Computed values

harmonic transition-state theory on RPBE//rev-vdW-DF2 run on *Al(C2H5)2Cl → *Al(C2H5)2 + *Cl on the Al/Ir-terminated IrAl(110) facet finished: reactive sticking coefficient at 300 °C (log10) = -2.7
HSE06 run on interstitial H near the interface of Al2O3 on cation-terminated In0.5Ga0.5As(001), 0.1 Å into the amorphous Al2O3 from interface 1, the upper cation-terminated (001) face of In0.5Ga0.5As against Al2O3, bonded to 1 O at charge +1, bonded to 1 O at charge -1 (remark: one site in one model; one charge is only metastable; the H stays a proton, with its electrons on the stack's own atoms; this method missed its lab check) finished: Franck–Condon (vertical) charge transition level, 0 → -1, above the In0.5Ga0.5As valence band edge = 1.19 eV, reorganisation energy released in charge state -1 after vertical charge transition from 0 = 0.37 eV, Franck–Condon (vertical) charge transition level, -1 → 0, above the In0.5Ga0.5As valence band edge = 0.39 eV, reorganisation energy released in charge state 0 after vertical charge transition from -1 = 0.43 eV, mass-weighted atomic displacement on charge capture or emission, ΔQ (0/-1) = 6.1 amu^½ Å
PBEsol ΔSCF on r2SCAN geometries run on α-Al2O3 (R-3c), Ge on Al's site next to Hf on Al's site, charge 0, atom: O with 2 Al at 1.78 to 1.79 Å and 1 Hf at 2.04 Å, 2.0 Å from the defect (remark: such values missed their lab check) finished: change in oxygen 1s binding energy from its perfect-crystal value = -0.91 eV
r2SCAN ΔSCF on r2SCAN+rVV10 geometries run on bare m-ZrO2(-111) surface, Si atom (in C3H9OSi; bonded to O and 3 C) of reacted SiMe3(OH) (split into C3H9OSi (on Zr) and H (on O)), areal coverage of 0.75 per square nanometer (remark: its lab check passed, but had no case like this; other products may be lower) finished: binding energy Eb of the silicon 2p3/2 level with respect to the vacuum level of the surface without adsorbates (calibrated to one measured line) = 105.41 eV
r2SCAN molecular dynamics run on fluorinated monoclinic HfO2 (-111) with 18.3 fluorine atoms per square nanometre, after 4.6 replacements per square nanometre of an O atom by 2 fluorine atoms, one impact of a neutral 25 eV Ar atom, along the normal, aimed 0.1 Å from the highest Hf atom, closest distance of the line 1.35 Å to F 1.2 Å above the top and 1.67 Å to F 1.0 Å above the top, with the slab at 0 K, depths taken from the host's highest atom, positive beneath, negative above (remark: the total energy wasn't well conserved; one trajectory, not a mean) finished: Ek(slab) after 1.2 fs = 0.00 eV, Ek(slab) after 7.1 fs = 0.00 eV, Ek(slab) after 13 fs = 0.01 eV, Ek(slab) after 19 fs = 0.44 eV, Ek(slab) after 26.8 fs = 4.85 eV, Ek(slab) after 31.4 fs = 8.43 eV
r2SCAN+rVV10//rev-vdW-DF2 run on TiSi2 deposition via Ti(C6H6)2(g) + 2 SiHCl3(g) + 20 H2(g) → TiSi2(s) + 12 CH4(g) + 6 HCl(g) (remark: this method missed its lab check, putting depositions too far uphill) finished: reaction energy without zero-point or thermal corrections = -11.28 eV, reaction free energy ΔG(T = 200 °C, pi = 1 bar for each gas) = -6.55 eV, reaction free energy ΔG(T = 300 °C, pi = 1 bar for each gas) = -6.13 eV, reaction free energy ΔG(T = 400 °C, pi = 1 bar for each gas) = -5.65 eV
PBEsol on HSE06 geometries run on rutile TiO2, Pt-for-Ti substitution, charge +1, spin 1/2, about C1 symmetry, nucleus: Ti with 6 O at 1.82 to 2.12 Å, 2.12 Å from the atom with the most spin (remark: hardly checked against measurements for such a metal) finished: isotropic HFCC of titanium-47 = 1.26 MHz, dipolar hyperfine constant T for ⁴⁷Ti (A∥ = a_iso + 2T) = -0.09 MHz
HSE06 on r2SCAN geometries run on amorphous Ga-Zn-O with Ga:Zn = 2:1, Ga atom (neighbours O at 1.86, 1.87, 1.87 and 1.88 Å; nearest metal Zn at 2.83 Å; 4.24 Å from the defect) at an O vacancy holding one H (charge 0; as H on metal; the missing O was bonded to 2 Ga and 1 Zn; nearest metals Zn at 1.7 Å, Ga at 1.8 Å, Ga at 2.2 Å, Zn at 3.8 Å and Zn at 3.8 Å) (remark: not checked against measurements; a learned potential made the glass; the structure isn't a minimum in HSE06; it may ionize in a larger cell; this method's Ga and In couplings were 30 to 70% too small in two measured radicals; the isotropic part lacks core polarization; this form is never the stable one in HSE06) finished: ⁶⁹Ga isotropic HFC constant = 124 MHz, ⁶⁹Ga principal hyperfine coupling (smallest in magnitude) = 121 MHz, principal ⁶⁹Ga hyperfine coupling constant of intermediate magnitude = 121 MHz, principal value of A(⁶⁹Ga) with the largest magnitude = 130 MHz
ωB97M-V/SMD//B3LYP-D4 run on aqueous oxidation of the Ge-Ge bond of Ge(OH)2-Ge on an edge of a ten-atom cage cut from germanium and capped with H, as on a (100) face (a cluster model of germanium) by H2O2, one-step oxidation, [etchant] = 1 M, 3 extra explicit H2O (remark: this method missed its lab check; ωB97M-V's barriers for Ge and SiGe are far above those from measured etch rates) finished: Gibbs free energy of activation ΔG‡ at 25 °C for the greatest climb from the reactants or any previously reached minimum = 131.0 kJ/mol, log10 of the reaction rate per bond in 1/s from the Eyring equation at 25 °C with 1 M etchant = -10.2, decimal logarithm of the second-order Eyring rate coefficient per bond in dm³ mol⁻¹ s⁻¹ at 25 °C and infinite dilution = -10.2
r2SCAN ΔSCF on r2SCAN+rVV10 geometries run on amorphous Ta2O5 surface at a coverage of 4.7 OH per nm², C atom (in C3H7AlO; bonded to 3 H and C; 1.6 Å above the adsorbate-free surface's top heavy atom) of the adsorbed product of the step O-H* + O-AlMe(OiPr)* → (O)2Al(OiPr)* + CH4 (earlier: AlMe2(OiPr) monomer binds at O-H and loses Me as CH4), areal coverage of 0.79 per square nanometer (remark: its lab check passed, but had no case like this; one small patch, and a learned potential made the glass; the surface is metastable, as it has a lower form; the product may have lower forms) finished: binding energy Eb of the carbon 1s level with respect to the vacuum level of the surface without adsorbates (calibrated to one measured line) = 289.72 eV
r2SCAN run on ZnSe (F-43m), interstitial Cu at the perfect screw dislocation, Burgers vector 1/2⟨110⟩, line along ⟨110⟩, lowest core structure found, one defect per 16.0 Å of line finished: Cu nearest-neighbour distance at the dislocation core (q = +1) = 2.26 Å, Löwdin atomic charge of Cu at the dislocation core (defect charge state +1) = 0.47 e, distance r from the core center, most stable site, charge state +1 = 4.2 Å, ΔV/V (Voronoi) of its most favorable site in the clean core (q = +1) = -0.8 %
rev-vdW-DF2 on r2SCAN+rVV10 geometries run on amorphous SiO2 of low density, reaction Si-O + H2 → Si-H + H-O of one molecule with one Si-O bond, at one 1.64 Å bond picked for a low product, with the attacked Si bonded to 4 O, and the leaving O to 2 Si at an angle of 134° to the bond (remark: not checked against measurements; the glass is a bond-switching model) finished: E(pre-reaction complex) − E(empty glass) − E(free molecule) = -0.09 eV
LC-ωPBE run on unsaturated bond on a Ge atom bonded to three other Ge atoms, close to the interface of GeO2 on Ge(001), model 2, 0.2 Å into the Ge from interface 2, total charge 0, reaction: Ge• + H2 → Ge-H + H (remark: one path at one site in one model; not checked against measurements) finished: reaction energy from isolated reactants to isolated products = 1.18 eV
r2SCAN-D4/SMD//B3LYP-D4 with 12 explicit outer waters run on H⁺ release from aqueous [Cd(CH2N5)(H2O)5]⁺ to form dissolved [Cd(CH2N5)(OH)(H2O)4], ligand, in any protonation state: 5-aminotetrazolate (remark: the same calculation in ωB97M-V/SMD missed its lab check; the method's mean absolute error on like measurements is 2.6 log units) finished: pK_a at 25 °C = 6.2
PBEsol on HSE06 geometries run on β-Ga2O3 (C2/m), Fe on Ga's site next to Si on Ga's site, charge +1, spin 5/2, on the Ga site with 4 O at a mean 1.84 Å and the Ga site with 6 O at a mean 2.00 Å, about Cs symmetry, nucleus: O with 3 Ga at 1.87 to 2.09 Å and 1 Fe at 2.12 Å, 2.12 Å from the atom with the most spin, mean of 2 alike finished: a_iso(¹⁷O) = -9.93 MHz, axial component of the ¹⁷O hyperfine tensor, (A∥ − A_iso)/2 = -2.55 MHz, oxygen-17 quadrupole coupling constant (QCC) = -2.50 MHz, Voronoi atomic spin population ρ = 0.088 electrons
r2SCAN run on amorphous In-Ga oxide (In:Ga = 1:1), Ga atom (bonded to 6 O; 3.34 Å from the defect) at interstitial H (charge +1; as a hydroxyl; nearest metals Ga at 2.5 Å, In at 2.6 Å, In at 2.9 Å, Ga at 3.1 Å and Ga at 3.2 Å) (remark: not checked against measurements; a learned potential made the glass; without the cell's charged background, about 0.2 eV higher per unit of positive charge; with the core hole its sign may differ) finished: Ga 1s binding energy shift in the initial-state approximation, relative to the Ga mean in the pristine film = -0.12 eV, defect-induced initial-state shift in the Ga 1s binding energy of the same atom = 0.15 eV